- wurtzite gallium nitride, H_i-Sn_Ga, charge +1, spin 1/2, about Cs symmetry, nucleus: Ga with 4 N at 1.93 to 1.97 Å, 3.2 Å from the atom with the most spin: r2SCAN on HSE06 geometries (remark: this charge is never the stable one) CQ(⁶⁹Ga) 6.88 MHz, Voronoi spin population of the atom 0.000 electrons